DFT results

Compound, Space group, System, Method, Remark, Result
"ZnO(0001) (wurtzite, hydroxylated, 5.6 bridging OH/nm²)", -, "Sn atom (in C2H7OSn; bonded to O and 2 C, and to O of the surface) of the adsorbed product of the step O-SnMe3* + H2O → O-SnMe2(OH)* + CH4 (earlier: SnMe4 binds at O-H and loses Me as CH4), coverage 0.92 × 10¹⁴ cm⁻²", r2SCAN+rVV10, the slab has an unscreened polarization field; the product may have lower forms, Sn–O bond length 2.02 Å; Sn–C bond length 2.14 Å; adsorbate–surface Sn–O bond length 1.95 Å; z coordinate relative to the highest non-hydrogen atom of the slab without adsorbate 1.7 Å
"freestanding ZrO2 membrane with (010) faces and 5 cation layers, derived from the monoclinic P21/c polymorph", -, pristine surface, PBEsol on r2SCAN+rVV10 geometries, not checked against measurements, E_surf (mean of both faces) 1.34 J/m^2; relative energy ΔE referenced to monoclinic P21/c bulk 448.6 meV per cation; abs(E_vac(top face) − E_vac(bottom face)) 0.00 eV
AlAs (F-43m) with Cd on 6.25% of the Al sites (1.4×10²¹ cm⁻³), -, "periodic array of neutral dopants, at the undoped r2SCAN lattice, no spin-orbit coupling", HSE06 on r2SCAN geometries, "not checked against measurements; the mass is rough, as the band is strongly mixed", band velocity at the Fermi surface normalized to the undoped band's (corrected for the dopant array's band folding) 0.98
vacancy on a Si site near the interface of pseudomorphic Si on Si0.75Ge0.25(001), -, "2.1 Å into the Si0.75Ge0.25 from interface 1, site bonded to 4 Si", HSE, one site in one model; a nearby site is lower; a lower state of another sort isn't counted; this method missed its lab check, effective Hubbard correlation energy U of the defect at charge +1 0.16 eV; effective Hubbard correlation energy U of the defect at charge 0 0.44 eV; effective Hubbard correlation energy U of the defect at charge -1 0.13 eV
the reaction SiH3SiH* → SiH3* + SiH* on Si/Ti-terminated Ti5Si3(0001), -, -, r2SCAN+rVV10//rev-vdW-DF2, "not checked against measurements; run without spin, with rev-vdW-DF2's change with spin added; the program warned about an electronic state", reaction energy for separately adsorbed reactants and products -1.14 eV
"Ga vacancy near the SiO2/Al0.25Ga0.75N interface, polar faces", -, "site 5.8 Å inside Al0.25Ga0.75N from interface 1, where the metal face (0001) of Al0.25Ga0.75N meets SiO2, with 4 N nearest neighbours", HSE, one site in one model; the defect moves or rebonds away from this site; not converged with the cell's size; an unsure charge correction; this method missed its lab check, effective Hubbard correlation energy U of the defect at charge +3 0.56 eV
a 2-atom Nb cluster on bare monoclinic HfO2(-111), -, "lowest form found, unreacted with the surface", GGA-PBEsol, the same calculation in r2SCAN+rVV10 missed its lab check; the program warned about an electronic state, mean adsorption energy per atom relative to free atoms (positive = exothermic) 4.73 eV
Dy2O3, Ia-3, "vanadium (V, which isn't a vacancy) on Dy's site, on the 24d site with 6 O neighbours at a mean 2.28 Å", r²SCAN, -, "r_min(V–O), charge state q = +2 1.78 Å; V dopant offset from the lattice site at q = +2 0.20 Å; r_min(V–O), charge state q = -1 2.22 Å; V dopant offset from the lattice site at q = -1 0.07 Å"
Si–Si bond rupture in aqueous medium with HF2⁻ as the etching species (silicon represented by the cluster Si(SiH3)F2–SiH3), -, "4 additional explicit H₂O, etchant at 1 mol L⁻¹, associative reaction path", r2SCAN-D4/SMD//B3LYP-D4, "this method missed its lab check; in ωB97M-V/SMD it lies below a neighboring minimum, so is no barrier from that side", "ΔG(TS4) vs. separated reactants (2 H transfers, 25 °C) 13.3 kJ mol⁻¹"
AlSb, F-43m, "recoiling Al atom, primary knock-on atom with 4 bonds to Sb, initial kinetic energy 9.95 eV, directed along [0.27 -0.77 1], 48° from head-on with a bonded neighbor, aimed 1.1 Å wide of the Al atom 4.2 Å ahead, one 144-atom simulation at 0 K", r2SCAN molecular dynamics, -, displacement of the primary knock-on atom from its lattice site at 35.76 fs 2.50 Å; displacement of the primary knock-on atom from its lattice site at 53.7 fs 3.44 Å; displacement of the primary knock-on atom from its lattice site at 81.05 fs 4.45 Å; displacement of the primary knock-on atom from its lattice site at 123.69 fs 5.79 Å; displacement of the primary knock-on atom from its lattice site at 181.85 fs 5.18 Å; displacement of the primary knock-on atom from its lattice site at 274.38 fs 4.78 Å
MgZnO2 (Pmc2₁) with 6.25% Si substitution for Zn (1.3×10²¹ cm⁻³), -, "ordered-alloy model without spin-orbit coupling, periodic arrangement of neutral dopant atoms, undoped bulk r2SCAN cell dimensions", HSE06 on r2SCAN geometries, not checked against measurements, band velocity at the Fermi surface normalized to the undoped band's (corrected for the dopant array's band folding) 1.03; unfolded spectral weight at the Fermi level 94 %; silicon admixture in the band at the Fermi energy 0.9 %; wavefunction weight of the undoped band on the replaced atom at k_F 1.8 %
cubic SrTiO3, Pm-3m, "Co(Sr), atoms exchanged with reservoirs of the pure elements", HSE, a hybrid suits this metal reservoir poorly; not checked against measurements, "defect formation energy at mid-gap 4.75 eV; thermodynamically stable charge state at E_F = E_VBM + E_g/2 0.00 e; defect formation energy ΔH_D,q (q = +2, E_F = E_V) 3.37 eV; defect formation energy ΔH_D,q (q = 0, E_F = E_V) 4.75 eV"
α-cristobalite SiO2(101) with 4.9 single silanols per nm², -, "reaction O-ZnMe* + H → O-Zn(CH2)* + H2 (hydrogen abstraction by a radical; following O-H* + ZnMe2 → O-ZnMe* + CH4; the grafted Zn is bonded to one O of the surface), 1.63 nm² cell", r2SCAN+rVV10, not checked against measurements, "surface reaction barrier from the adsorbed reactant, E_act 0.19 eV; E_TS − E(separated reactants) 0.10 eV; E_a,rev (from adsorbed products) 0.35 eV; effective energy barrier including the desorption step (largest climb from any state to any later state) 0.19 eV"
the aqueous cleavage of the Si-O bond of Si(OSiH3)(CH3)2-OSiH3 (a cluster model of a low-k organosilicate) by H2F3⁻, -, "3 further explicit waters, etchant at 1 mol/L, an alternative to the lowest path found, associative path", ωB97M-V/C-PCM//B3LYP-D4, this method missed its lab check, "overall free-energy barrier ΔG‡ (25 °C, largest climb from the reactants or any earlier minimum) 82.9 kJ mol⁻¹"
p(2×2) asymmetric-dimer phase of bare Ge(100), -, "band of the skeletal bend at Ge bonded to three Ge and N (mixed with the motion of the slab's own bonds; torsion of CH3 bonded to N; one mode per cell) at the reacting site after the step SiMe3(NMe2) → SiMe3* + NMe2*, 1.3 nm² supercell", GGA-PBEsol, "not checked against measurements; the product may have lower forms; rough, from few k-points", "I_IR per cell (in-plane, x + y) 47 km/mol"
"scission of SiH3N(CH3)2* into N(CH3)2* and SiH3* on Si-terminated TiSi2 (111) in the C54 structure, precovered with 8.8 Br atoms per nm²", -, 1.36 nm² surface supercell, rev-vdW-DF2, "this method missed its lab check on clean surfaces' barriers; the surface itself rearranges; an adsorbed state may be short-lived; it may split as it lands; the layer has a lower arrangement that the search missed; the layer rearranges into a higher form than its reference, and a lower one may exist; the search may have missed a lower arrangement of the layer; may include a further rebuilding of the surface; the layer is metastable; only an estimate, as no saddle converged", "E_TS − E_IS, with the adsorbed reactant as initial state 2.01 eV"